Calculated properties

## F/α-cristobalite SiO2(101) at a coverage of 4.9 nm⁻², etch step (*O)SiF3 + HCl(g) → *OH + SiClF3(g) (HCl breaking the last Si-O back bond; once the site has reacted with 2 HF), 1.63 nm² surface cell
r2SCAN+rVV10 results
length of the new O-H bond in the product: 0.97 Å